Simulation summary

Mg3Zn3SSe2Te3 (space group Pm, No. 6) was studied in r²SCAN+D4 (remark: doubtful), where its hole effective mass (harmonic mean over directions) equals 0.429 m_e.
Within r2SCAN, Rb2ZnSe2 (space group Ibam, No. 72) (remark: doubtful) is found to have a hole effective mass (harmonic mean over directions) of 1.727 m_e.
Within r²SCAN+D3(BJ), Li3NbO4 (space group I-42m, No. 121) is found to have a hole effective mass (harmonic mean over directions) of 2.205 m_e.
InGaAl3As5 (space group R3m, No. 160) was studied in r2SCAN, where its hole effective mass (harmonic mean over directions) equals 0.233 m_e.
YCuOS (space group R-3m) was studied in PBEsol, where its hole effective mass (harmonic mean over directions) equals 0.740 m_e, its Hill shear modulus equals 56.33 GPa, its E_VRH equals 147.0 GPa, its elastic stiffness coefficient c11 equals 205.7 GPa and its elastic stiffness coefficient c12 equals 99.07 GPa.
Within AM05, Sr3CaSO3 (space group Amm2, No. 38) is found to have a hole effective mass (harmonic mean over directions) of 0.748 m_e.
Within vdW-DF-cx, BaPtSe6 (space group P-1, No. 2) is found to have a hole effective mass (harmonic mean over directions) of 0.839 m_e.
Al4NP2As (space group P-4m2, No. 115) was studied in r2SCAN (remark: doubtful), where its hole effective mass (harmonic mean over directions) equals 0.354 m_e.
Li2CS3 (space group P21/m, No. 11) was studied in vdW-DF2, where its hole effective mass (harmonic mean over directions) equals 1.671 m_e.
Within LDA, YGaO2S (space group P4mm) is found to have a hole effective mass (harmonic mean over directions) of 0.689 m_e.
Au3VSe4 (space group P-43m) was studied in PBEsol, where its hole effective mass (harmonic mean over directions) equals 0.372 m_e, its Hill shear modulus equals 15.54 GPa, its E_VRH equals 40.75 GPa, its elastic stiffness coefficient c11 equals 63.15 GPa and its elastic stiffness coefficient c12 equals 22.23 GPa.
Na2CdTe2 (space group P3m1, No. 156) was studied in PBEsol, where its hole effective mass (harmonic mean over directions) equals 0.255 m_e, its Hill shear modulus equals 10.58 GPa, its E_VRH equals 27.54 GPa, its elastic stiffness coefficient c11 equals 44.17 GPa and its elastic stiffness coefficient c12 equals 22.24 GPa.
Within PBEsol, HgMg3S3Te (space group R3m, No. 160) (remark: doubtful: the gap is so narrow that the bands may be inverted) is found to have a hole effective mass (harmonic mean over directions) of 0.164 m_e.
Within r²SCAN+D3(BJ), Sc2H2FBr3 (space group P3m1, No. 156) is found to have a hole effective mass (harmonic mean over directions) of 1.428 m_e.
LiSrCuCl5F (space group P1) was studied in r2SCAN (remark: doubtful), where its hole effective mass (harmonic mean over directions) equals 1.559 m_e.
InBiV2O8 (space group I-4m2, No. 119) was studied in HSE06, where its hole effective mass (harmonic mean over directions) equals 1.292 m_e.
Within LDA, MgSbSeSI (space group C2/m) is found to have a hole effective mass (harmonic mean over directions) of 0.707 m_e and an E_mix (ref. MgSbSe2I and MgSbS2I, both C2/m) of -3.332 meV atom⁻¹.
In2Sb2Te3Se3 (space group Pm) was studied in HSE06+D3(BJ), where its hole effective mass (harmonic mean over directions) equals 0.322 m_e and its E_mix (ref. InSbTe3 and InSbSe3, both R3m) equals 19.17 meV atom⁻¹.
Cs2CuAuO4 (space group Amm2, No. 38) was studied in PBEsol+U, where its hole effective mass (harmonic mean over directions) equals 2.061 m_e.
MgZn5S5Se (space group Cm, No. 8) was studied in r2SCAN, where its hole effective mass (harmonic mean over directions) equals 0.449 m_e.
Within SCAN+rVV10, Ga2Al2Te3S3 (space group Cm, No. 8) (remark: doubtful) is found to have a hole effective mass (harmonic mean over directions) of 0.486 m_e.
Within AM05, Cd6MgS7 (space group R3m) is found to have a hole effective mass (harmonic mean over directions) of 0.390 m_e.
Within r2SCAN, Ba5AsP7 (space group Cm, No. 8) is found to have a hole effective mass (harmonic mean over directions) of 0.810 m_e.
Within r2SCAN, La2Hf2O7 (space group C2/m) (remark: doubtful) is found to have a hole effective mass (harmonic mean over directions) of 1.820 m_e.